Simulation summary

Within r²SCAN+rVV10 with HSE06 band edges, a C atom occupying a Te lattice site in BiSbTe$_3$ in P2/m (ordered alloy structure, 1a position with a local environment of 4 Sb and 2 Bi at distances averaging 3.21 Å, growth conditions minimizing the defect formation energy, μ − μ(element) = 0 eV for C and -0.22 eV for Te) (remark: an unsure finite-size correction; not checked against measurements) is found to have a formation energy at the VBM for charge state -2 of 4.81 eV and a ΔH$_f$ (E$_F$ = E$_{VBM}$ + E$_g$/2) of 4.20 eV.
A Nb atom occupying a Ga lattice site in ordered Ga$_{0.75}$Al$_{0.25}$P in P-43m (ordered alloy, at the chemical-potential limit that minimizes the defect formation energy, μ_Nb = -1.22 eV and μ_Ga = -0.06 eV referenced to the elements) was studied in r²SCAN with HSE06 band edges (remark: the defect may not keep this charge in a larger cell; not checked against measurements), where its formation energy at the VBM for charge state -2 equals 7.76 eV.
An Au atom occupying a Hf lattice site in CdI2-type HfS$_2$ (under the most favourable growth conditions for the dopant, Δμ_Au = -0.03 eV and Δμ_Hf = -5.1 eV relative to the elemental phases) was studied in r²SCAN+rVV10 with HSE06 band edges (remark: not checked against measurements), where its formation energy at the VBM for charge state +1 equals 1.28 eV, its formation energy at the VBM for charge state 0 equals 1.88 eV, its formation energy at the VBM for charge state -1 equals 2.59 eV and its ΔH$_f$ (E$_F$ = E$_{VBM}$ + E$_g$/2) equals 1.66 eV.
An interstitial W atom in ordered AlSb$_{0.75}$As$_{0.25}$ in P-43m (ordered alloy, under the most favorable growth conditions for the defect, Δμ_W = 0 eV relative to the elemental phase) was studied in r²SCAN+rVV10 with HSE06 band edges (remark: a lower state may be missing; an unsure finite-size correction; not checked against measurements), where its formation energy at the VBM for charge state +3 equals 2.73 eV.
Within r²SCAN+rVV10 with HSE06 band edges, a Bi atom occupying a Se lattice site in orthorhombic Sb$_2$Se$_3$ (substituting at Wyckoff site 4c with 3 Sb around it at a mean 2.87 Å, best-case growth environment for doping, Bi at -0.37 eV and Se at -0.48 eV versus their elemental reservoirs) (remark: not checked against measurements) is found to have a formation energy at the VBM for charge state -1 of 2.04 eV.
Within r²SCAN with HSE06 band edges, an In atom occupying a Mg lattice site in ordered Mg$_{0.25}$Zn$_{0.75}$Se in P-43m (ordered alloy, at the chemical-potential limit that minimizes the defect formation energy, μ_In = 0 eV and μ_Mg = -1.58 eV referenced to the elements) (remark: not checked against measurements) is found to have a formation energy at the VBM for charge state +1 of -1.49 eV, a formation energy at the VBM for charge state -1 of 4.18 eV and a ΔH$_f$ (E$_F$ = E$_{VBM}$ + E$_g$/2) of -0.17 eV.
Within r²SCAN+rVV10 with HSE06 band edges + a hydrogenic model with r²SCAN's band mass, a Te atom occupying a P lattice site in ordered InAs$_{0.25}$P$_{0.75}$ in P-43m (ordered alloy, at the chemical-potential limit that minimizes the defect formation energy, μ_Te = -0.88 eV and μ_P = -0.7 eV referenced to the elements) (remark: not checked against measurements) is found to have a formation energy at the VBM for charge state 0 of 0.55 eV.
A Ge atom occupying a Se lattice site in ordered Mg$_{0.125}$Zn$_{0.875}$Se in F-43m (ordered alloy, 16e site, 4 Zn neighbours at a mean 2.47 Å, most favourable growth conditions, Δμ_Ge = 0 eV and Δμ_Se = -1.7 eV relative to the elements) was studied in r²SCAN with HSE06 band edges (remark: not checked against measurements), where its formation energy at the VBM for charge state +3 equals 0.91 eV, its formation energy at the VBM for charge state +2 equals 1.18 eV, its formation energy at the VBM for charge state +1 equals 1.62 eV, its formation energy at the VBM for charge state 0 equals 2.29 eV, its formation energy at the VBM for charge state -2 equals 5.74 eV and its ΔH$_f$ (E$_F$ = E$_{VBM}$ + E$_g$/2) equals 2.29 eV.
A Cd atom occupying a Hf lattice site in ordered Hf$_{0.5}$Zr$_{0.5}$O$_2$ in Cmmm (under the most favourable growth conditions for the dopant, Δμ_Cd = -1.42 eV and Δμ_Hf = -9.21 eV relative to the elemental phases) was studied in r²SCAN with HSE06 band edges (remark: the host itself is unstable; the chemical potentials are unsure; not checked against measurements), where its formation energy at the VBM for charge state -2 equals 5.27 eV and its ΔH$_f$ (E$_F$ = E$_{VBM}$ + E$_g$/2) equals -0.03 eV.
Within r²SCAN+rVV10 with HSE06 band edges, an interstitial K atom in zincblende AlSb (under the most favourable growth conditions for the dopant, Δμ_K = -0.99 eV relative to the elemental phase) (remark: a lower state may be missing; not checked against measurements) is found to have a formation energy at the VBM for charge state +1 of 1.45 eV and a ΔH$_f$ (E$_F$ = E$_{VBM}$ + E$_g$/2) of 2.33 eV.
Within r²SCAN+rVV10 with HSE06 band edges, interstitial Mg in rhombohedral Bi2Se3 in R-3m (in the growth that favours it most, with chemical potentials relative to the elements of -2.21 eV for Mg) (remark: a lower state may be missing; not checked against measurements) is found to have a formation energy at the VBM for charge state +2 of -0.64 eV and a ΔH$_f$ (E$_F$ = E$_{VBM}$ + E$_g$/2) of 0.17 eV.
An Ag atom occupying a Li lattice site in LiNbO3-type TaLiO$_3$ (chemical potentials referenced to the elemental phases) was studied in HSE06 (remark: not checked against measurements), where its formation energy at the VBM for charge state 0 equals 4.26 eV.
Within r²SCAN with HSE06 band edges + a polaron self-interaction correction, a K atom occupying an Al lattice site in ordered AlSb$_{0.125}$As$_{0.875}$ in F-43m (ordered alloy, 16e site, 4 As neighbours at a mean 2.48 Å, most favourable growth conditions, Δμ_K = -1.19 eV and Δμ_Al = -0.47 eV relative to the elements) (remark: not converged with the cell's size; not checked against measurements) is found to have a formation energy at the VBM for charge state -1 of 4.64 eV and a ΔH$_f$ (E$_F$ = E$_{VBM}$ + E$_g$/2) of 3.81 eV.
Li on Al's site in InAl3P4 in P-43m (an ordered alloy, with the pure elements as reservoirs) was studied in HSE06 (remark: not checked against measurements), where its formation energy at the VBM for charge state -2 equals 4.38 eV.
Within r²SCAN with HSE06 band edges + a polaron self-interaction correction, Sc on Zn's site in zinc-blende ZnS in F-43m (in the growth that favours it most, with chemical potentials relative to the elements of -2.56 eV for Sc and 0 eV for Zn) (remark: not checked against measurements) is found to have a formation energy at the VBM for charge state 0 of 1.68 eV.
Within r²SCAN+rVV10 with HSE06 band edges, a B atom occupying a Pb lattice site in galena (PbS) in Fm-3m (under the most favourable growth conditions for the dopant, Δμ_B = -0.24 eV and Δμ_Pb = -0.54 eV relative to the elemental phases) (remark: not checked against measurements) is found to have a formation energy at the VBM for charge state +1 of 0.78 eV and a ΔH$_f$ (E$_F$ = E$_{VBM}$ + E$_g$/2) of 1.18 eV.
An interstitial Ag atom in Bi$_3$SbTe$_6$ in R-3m (ordered alloy, under the most favorable growth conditions for the defect, Δμ_Ag = -0.01 eV relative to the elemental phase) was studied in r²SCAN+rVV10 with HSE06 band edges + a hydrogenic model with r²SCAN's band mass (remark: a lower state may be missing; not checked against measurements), where its formation energy at the VBM for charge state 0 equals 0.73 eV.
An Er atom occupying a Ga lattice site in 3C-GaP (under the most favourable growth conditions for the dopant, Δμ_Er = -2.61 eV and Δμ_Ga = 0 eV relative to the elemental phases) was studied in r²SCAN with HSE06 band edges (remark: the defect may not keep this charge in a larger cell; the guest's 4f shell is frozen; not checked against measurements), where its formation energy at the VBM for charge state +1 equals 2.53 eV.
Within r²SCAN with HSE06 band edges, a Pt atom occupying an In lattice site in ordered In$_{0.5}$Al$_{0.5}$P in P-4m2 (under the most favourable growth conditions for the dopant, Δμ_Pt = -1.34 eV and Δμ_In = -0.24 eV relative to the elemental phases) (remark: the defect may not keep this charge in a larger cell; not checked against measurements) is found to have a formation energy at the VBM for charge state +3 of 2.76 eV.
Within r²SCAN with HSE06 band edges, interstitial Mo in rutile GeO2 in P42/mnm (in the growth that favours it most, with chemical potentials relative to the elements of -0.89 eV for Mo) (remark: a lower state may be missing; an unsure finite-size correction; not checked against measurements) is found to have a formation energy at the VBM for charge state +6 of -4.70 eV, a formation energy at the VBM for charge state +5 of -4.28 eV, a formation energy at the VBM for charge state +4 of -2.75 eV, a formation energy at the VBM for charge state +3 of -1.33 eV and a ΔH$_f$ (E$_F$ = E$_{VBM}$ + E$_g$/2) of 4.31 eV.
Within r²SCAN+rVV10 with HSE06 band edges + a hydrogenic model with r²SCAN's band mass, a B atom occupying a Se lattice site in cristobalite-like GeSe$_2$ in I-42d (under the most favourable growth conditions for the dopant, Δμ_B = -0.11 eV and Δμ_Se = -0.42 eV relative to the elemental phases) (remark: not checked against measurements) is found to have a formation energy at the VBM for charge state 0 of 3.59 eV.
A Co atom occupying a La lattice site in hexagonal La$_2$O$_3$ (chemical potentials referenced to the elemental phases) was studied in HSE06 (remark: a hybrid suits this metal reservoir poorly; not checked against measurements), where its formation energy at the VBM for charge state -1 equals 8.33 eV, its formation energy at the VBM for charge state -2 equals 12.50 eV and its formation energy at the VBM for charge state -3 equals 17.36 eV.
Re on Al's site in rhombohedral LaAlO3 in R-3c (with the pure elements as reservoirs) was studied in HSE06 (remark: a hybrid suits this metal reservoir poorly; not checked against measurements), where its formation energy at the VBM for charge state 0 equals 6.92 eV, its formation energy at the VBM for charge state -1 equals 11.66 eV and its formation energy at the VBM for charge state -2 equals 16.68 eV.
An Ag atom occupying an Al lattice site in Al$_7$BN$_8$ in Cm (ordered alloy, 4b site with 4 N nearest neighbors at an average distance of 1.90 Å, under the growth conditions most favorable for the defect, Δμ_Ag = 0 eV and Δμ_Al = -2.23 eV relative to the elemental phases) was studied in r²SCAN with HSE06 band edges (remark: the host itself is unstable; the chemical potentials are unsure; not checked against measurements), where its formation energy at the VBM for charge state +2 equals 3.37 eV, its formation energy at the VBM for charge state +1 equals 4.36 eV, its formation energy at the VBM for charge state 0 equals 5.42 eV, its formation energy at the VBM for charge state -2 equals 9.88 eV and its formation energy at the VBM for charge state -3 equals 15.44 eV.